- Mg2ZnO3 [Immm], Zn-site In, 1 out of 5: PET-OMat-S (machine-learned potential) ΔE_sub 2.10 eV